Calculated properties

DFT-HSE06 run on rhombohedral dibismuth triselenide (R-3m), B replacing Bi (B_Bi) finished: B–Se nearest-neighbour bond length for charge 0 = 1.96 Å, Δr(B) from the lattice site, q = 0 = 1.13 Å